elementary step CHCHCHCC* + * → CCHCHCC* + H* on Ru(10-11) by r2SCAN+rVV10//rev-vdW-DF2 (remark: not checked against measurements) -> reaction energy (each species adsorbed separately) -0.30 eV
β-Si3N4(0001) covered with NH2 (6.0 nm⁻²) and NH (6.0 nm⁻²), band of the symmetric Si-C stretch of CH3 bonded to Si (mixed with the Si-N stretch of N bonded to two C and Si; one mode per cell) at the reacting site after the step N-H* + SiMe2(NMe2)2 → N-SiMe2(NMe2)* + HNMe2, cell area 1.5 nm² by r2SCAN+rVV10 (remark: not checked against measurements; the product may have lower forms) -> infrared intensity (per cell, field normal to the surface) 1.9 km/mol
fluorinated alpha-Al2O3(0001) with 15.3 bridging F/nm², following adsorption of 4.4 HF/nm², 1.37 nm² surface cell by r2SCAN+rVV10 (remark: a rebuilt layer, which a real surface needn't reach) -> mean Bader charge (added H bonded to 1 O) 0.68 e, mean H-O bond length (added H bonded to 1 O) 1.021 Å
InGaZnO4 (IGZO) (P2/m), indium vacancy defect (v_In), Ga and Zn ordered in rows, charge -1, spin 1, on the In site with 6 O at a mean 2.19 Å, about C2h symmetry, nucleus: In with 6 O at 2.15 to 2.21 Å, 3.82 Å from the atom with the most spin, mean of 2 alike by DD-PBE0 on HSE06 geometries (remark: this charge is never the stable one; the isotropic part lacks core polarization) -> isotropic ¹¹⁵In hyperfine coupling a -1.15 MHz, axial ¹¹⁵In hyperfine coupling b (A∥ = a + 2b) 0.20 MHz
atomic H on P-precovered Ir(111) (5.0 P/nm²), surface cell area 1.61 nm² by RPBE//rev-vdW-DF2 (remark: the same calculation in rev-vdW-DF2 missed its lab check on clean surfaces) -> formation energy (against H2(g)) -0.23 eV
hexagonal lanthanum oxide (P-3m1), oxygen self-interstitial (O_i), charge +1, spin 1/2, about Ci symmetry, nucleus: La with 7 O at 2.36 to 2.73 Å, 4.73 Å from the atom with the most spin, mean of 2 alike by r2SCAN on HSE06 geometries (remark: this charge is never the stable one) -> net spin on the atom (in its Voronoi cell) 0.000 electrons
Au_3 cluster on the bare WC(0001) surface with W as the outermost layer, lowest-energy non-flat-lying structure by r2SCAN+rVV10 -> shortest Au-Au distance within the cluster 2.64 Å, shortest distance to a surface W atom 2.70 Å, net Bader charge on the cluster -1.15 e, net Hirshfeld spin moment on the cluster 0.0 μB, adhesion energy against the free cluster frozen in this shape (positive if bound) 7.57 eV
Ne–Co pair (neutral atoms, isolated), lowest state found, classical two-body scattering using the repulsive portion of V(R), COM collision energy by scalar-relativistic ωB97M-V (remark: not checked against measurements) -> momentum-transfer cross section (at 100 eV) 2.53 Å², momentum-transfer cross section (at 300 eV) 1.40 Å², momentum-transfer cross section (at 1000 eV) 0.668 Å², momentum-transfer cross section (at 3000 eV) 0.309 Å²
clean Mo(110) surface, reaction ZnEt2 → C4H9Zn* + H* (by C-H scission; ZnEt2 = diethylzinc), 1.12 nm² supercell by rev-vdW-DF2//r2SCAN+rVV10 (remark: not checked against measurements; other bonds change too) -> reaction energy (from the separated reactants to the adsorbed products, with the surface annealed) -2.85 eV
the aqueous cleavage of the Si-O bond of SiH(OSiH3)2-OSiH3 (a cluster model of hydrogen silsesquioxane) by water, 3 further explicit waters, in pure water, associative path by ωB97M-V/SMD//B3LYP-D4 (remark: this method missed its lab check; in ωB97M-V/SMD it lies below a neighboring minimum, so is no barrier from that side) -> Gibbs energy of the second transition state relative to the separated reactants (H transfer, 25 °C) 78.7 kJ/mol, Gibbs energy of the third transition state relative to the separated reactants (Si-O breaks and H transfer, 25 °C) 80.6 kJ/mol
gaseous SiF2(OiPr), name: difluoro(isopropoxo)silicon by ωB97M-V//ωB97X-D3(BJ) (remark: not checked against measurements) -> vertical ionization energy 9.06 eV, adiabatic ionization energy 7.45 eV, vertical electron affinity 1.26 eV, adiabatic electron affinity 2.20 eV, anion vertical detachment energy 3.04 eV
solution-phase Si-Si bond oxidation of SiH2(OH)-SiH2F (Si cluster model, oxidizer: H2O2, solvent: water), multistep oxidation in 1 M etchant with 3 extra explicit solvent waters by ωB97M-V/SMD//B3LYP-D4 (remark: this method missed its lab check) -> electronic energy of the reactant complex relative to the separated reactants -41.8 kJ/mol, electronic energy of the first transition state relative to the separated reactants (Si-O forms and H transfer) -23.4 kJ/mol, electronic energy of the intermediate relative to the separated reactants (with the bond whole) -25.0 kJ/mol, electronic energy of the second transition state relative to the separated reactants (Si-O forms, Si-Si breaks, O-O breaks and 2 H transfers) 12.0 kJ/mol, electronic energy of the product complex relative to the separated reactants -613.9 kJ/mol